DFT results

Within hybrid DFT (HSE06), Fe4Al3GaGe4 in I4mm is found to have a V/N of 14 Å3/atom.
In experiments on ZnS (P63mc), the band gap is 3.85 eV (4H). Within hybrid DFT (HSE06), 4H-zinc sulfide is found to have a calculated minimum direct band gap of 3.435 eV.
vanadium diselenide in R3m, no. 160 (at a pressure of 2 GPa) was studied in DFT (r2SCAN), where its largest local spin magnetic moment μ_spin equals 1.047 μB.
ordered Sn0.125Ge0.25Si0.625 in P-42m, no. 111 (ε_[001] = -1%, uniaxial) was studied in hybrid DFT (HSE06), where its calculated minimum direct band gap equals 0.632 eV.
In3GaS6 in R3 was studied in DFT-PBEsol, where its lowest optical-branch frequency at the BZ center (negative for an imaginary mode) equals 63.90 cm⁻¹.
In experiments on MgTiO3 (R-3), a = 5.054, c = 13.898 Å (geikielite, ilmenite type, 299 K, X-ray diffraction) and the density is 3.85 g/cm³ (hexagonal, 298 K). Within hybrid DFT (HSE06), ilmenite-type magnesium titanate is found to have a unit cell dimension a of 5.043 angstrom, a lattice constant c of 13.87 angstrom, a ρ of 3.920 g/cm^3 and an average nearest-neighbour interatomic distance of 1.898 angstrom.
Within BEEF-vdW, NaNbOCl4 in C2, no. 5 is found to have a V/N of 26 Å3/atom.
LaIrSiO in P4/nmm, no. 129 was studied in HSEsol (remark: doubtful), where its calculated E_gap equals 0.3 eV.
Within DFT (r2SCAN), Mg5PdAl in P4/mmm, no. 123 is found to have a DOS near EF (about ±0.2 eV) of 0.315 states/eV per atom.
Within PET-MAD-S 1.6 (machine-learned potential), cubic boron phosphide (uniaxially strained by -2.4% along [001], zero transverse strain) is found to have a total energy per atom referenced to zero strain of 7.009 meV atom⁻¹ and a uniaxial stress (+ tensile, − compressive) of -8.134 GPa.
Within PET-OMAD-S (machine-learned potential), CaAg2SiS3Se in P1, no. 1 is found to have a GH of 16.17 GPa, a Young's modulus (Voigt–Reuss–Hill average) of 43.40 GPa, a Poisson's ratio (Hill) of 0.342, a speed of sound (longitudinal, polycrystalline) of 3.871 km s⁻¹, an isotropic aggregate VS of 1.895 km s⁻¹ and a Debye temperature derived from elastic moduli of 229.1 K.
MgAl2Te4 in I-4, no. 82 was studied in DFT (r2SCAN), where its directionally averaged hole effective mass (harmonic mean) equals 0.437 m_e.